Q: What does HSE06 hybrid DFT give for ordered Ga₀.₂Al₀.₈P₀.₂As₀.₈ in Imm2?
A: The lowest q = 0 optical phonon frequency ν_opt (minus sign if imaginary) is 79.98 1/cm.

Task: estimate the r2SCAN meta-GGA result for Ba₄PI₄Br in C2/m (biaxially strained by +0.8% in the (100) plane).
Answer: lowest q = 0 optical phonon frequency ν_opt (minus sign if imaginary) 18.51 1/cm, mean electronic dielectric constant ε_∞ 3.737 and direction-averaged n(0) 1.933

Task: estimate the MACE-MPA-0 (machine-learned potential) result for HfIrRhIn in I-4m2.
Answer: lowest q = 0 optical phonon frequency ν_opt (minus sign if imaginary) 100.4 1/cm

Q: What does DFT (PBEsol) give for Cu₃Co in R-3m?
A: The lowest q = 0 optical phonon frequency ν_opt (minus sign if imaginary) is 23.51 1/cm.

Task: estimate the DFT (PBEsol) result for LiC₂HO₂ in P-1 (+3% axial strain along [100] at fixed cross-section).
Answer: lowest q = 0 optical phonon frequency ν_opt (minus sign if imaginary) 102.6 1/cm, mean electronic dielectric constant ε_∞ 2.730 and direction-averaged n(0) 1.652

Q: What does PET-MAD-S 1.6 (machine-learned potential) give for Sr2Zn3Al in Cm?
A: The lowest q = 0 optical phonon frequency ν_opt (minus sign if imaginary) is 71.88 1/cm.

Task: estimate the r2SCAN meta-GGA result for PdF₄ (palladium tetrafluoride) in Fdd2 (biaxially strained by +2.4% in the (001) plane).
Answer: lowest q = 0 optical phonon frequency ν_opt (minus sign if imaginary) 54.23 1/cm

Task: estimate the DFT (PBEsol) result for K₃P (potassium phosphide) in P6₃/mmc (biaxially strained by +2.4% in the (0001) plane).
Answer: lowest q = 0 optical phonon frequency ν_opt (minus sign if imaginary) 55.91 1/cm

Q: What does rVV10 give for ordered In₀.₂₅Al₀.₇₅Se in P6₃mc (at 1.5 gigapascals)?
A: The lowest q = 0 optical phonon frequency ν_opt (minus sign if imaginary) is 15.63 1/cm.

Task: estimate the PET-OMat-S (machine-learned potential) result for Sc₂SbTe in R3m.
Answer: lowest q = 0 optical phonon frequency ν_opt (minus sign if imaginary) 101.1 1/cm

Task: estimate the r2SCAN meta-GGA result for PdPtNi₂GeSi in P4mm (-2.4% axial strain along [110] at fixed cross-section).
Answer: lowest q = 0 optical phonon frequency ν_opt (minus sign if imaginary) 92.33 1/cm

Task: estimate the DFT (PBEsol) result for In₃PSb₂ in P3m1.
Answer: lowest q = 0 optical phonon frequency ν_opt (minus sign if imaginary) 23.11 1/cm

Q: What does DFT (PBEsol) give for Ta₂SiC in Immm?
A: The lowest q = 0 optical phonon frequency ν_opt (minus sign if imaginary) is 122.1 1/cm.

Task: estimate the r2SCAN meta-GGA result for BaNi2Ge2O7 in I4/mmm (remark: not the ground state).
Answer: lowest q = 0 optical phonon frequency ν_opt (minus sign if imaginary) 55.15 1/cm

Q: What does SevenNet-l3i5 (machine-learned potential) give for CuGa₃As₂Te₂ in P-4m2?
A: The lowest q = 0 optical phonon frequency ν_opt (minus sign if imaginary) is 48.91 1/cm.

Task: estimate the DFT (PBEsol) result for ordered InGaS₂.₅Se₀.₅ in C2 ([100] axis strained uniaxially by -1.5%).
Answer: lowest q = 0 optical phonon frequency ν_opt (minus sign if imaginary) 57.72 1/cm

Q: What does MACE-MPA-0 (machine-learned potential) give for MgGe₄O₉ in C2?
A: The lowest q = 0 optical phonon frequency ν_opt (minus sign if imaginary) is -96.27 1/cm.

Task: estimate the r2SCAN+rVV10 result for WO2Cl2 in Cmcm.
Answer: lowest q = 0 optical phonon frequency ν_opt (minus sign if imaginary) 22.97 1/cm

Task: estimate the DFT (PBEsol) result for BeZn₃Se₄ in Pm.
Answer: lowest q = 0 optical phonon frequency ν_opt (minus sign if imaginary) 54.24 1/cm, mean electronic dielectric constant ε_∞ 6.925 and direction-averaged n(0) 2.631

Task: estimate the MEAM (force field) result for NiFe in Cmmm.
Answer: lowest q = 0 optical phonon frequency ν_opt (minus sign if imaginary) 168.7 1/cm

Q: What does PET-OMat-S (machine-learned potential) give for VPdS₂ in R-3m?
A: The lowest q = 0 optical phonon frequency ν_opt (minus sign if imaginary) is 90.41 1/cm.

Q: What does DFT (PBEsol) give for ordered CaGe₀.₅Si₀.₅ in Amm2?
A: The lowest q = 0 optical phonon frequency ν_opt (minus sign if imaginary) is 118.7 1/cm, the dimensionless electron–phonon coupling λ_el-ph is 0.274 and the 300 K electron mean free path is 8.096 nm.

Task: estimate the CHGNet 0.3.0 (machine-learned potential) result for Sr₂CuZnO₄ in P4/mmm (biaxially strained by -1% in the (001) plane).
Answer: lowest q = 0 optical phonon frequency ν_opt (minus sign if imaginary) 63.52 1/cm

Q: What does SevenNet-0 (machine-learned potential) give for CoPt₇Ge₂ in Cm?
A: The lowest q = 0 optical phonon frequency ν_opt (minus sign if imaginary) is 21.04 1/cm.

Q: What does rVV10 give for SeF₄ (selenium tetrafluoride) in P2₁ (at 1 gigapascals)?
A: The lowest q = 0 optical phonon frequency ν_opt (minus sign if imaginary) is 28.87 1/cm.

Q: What does MACE-MPA-0 (machine-learned potential) give for YSbO₄ in P2₁/c?
A: The lowest q = 0 optical phonon frequency ν_opt (minus sign if imaginary) is 81.65 1/cm.

Task: estimate the HSE06 hybrid DFT result for ordered AlSb₀.₆As₀.₄ in Cm.
Answer: lowest q = 0 optical phonon frequency ν_opt (minus sign if imaginary) 64.17 1/cm

Q: What does r2SCAN meta-GGA give for PtAg₂Zn₃ in P4/mmm?
A: The lowest q = 0 optical phonon frequency ν_opt (minus sign if imaginary) is 57.26 1/cm.

Task: estimate the r2SCAN meta-GGA result for W2Nb5 in R-3m.
Answer: lowest q = 0 optical phonon frequency ν_opt (minus sign if imaginary) 127.1 1/cm

Task: estimate the PET-OMAD-S (machine-learned potential) result for Bi2Ti4O11 in C2/m (+0.5% uniaxial strain along [010]).
Answer: lowest q = 0 optical phonon frequency ν_opt (minus sign if imaginary) -32.98 1/cm

Q: What does CHGNet 0.3.0 (machine-learned potential) give for Cu2NiO2 in P-3m1 (remark: doubtful: it relaxed to a cell whose proportions differ from the given one's by over 8%)?
A: The lowest q = 0 optical phonon frequency ν_opt (minus sign if imaginary) is -98.57 1/cm.

Q: What does Hartree-Fock give for KLa₂NbO₆ in C2/m (biaxially strained by +3% in the (010) plane)?
A: The lowest q = 0 optical phonon frequency ν_opt (minus sign if imaginary) is 79.69 1/cm.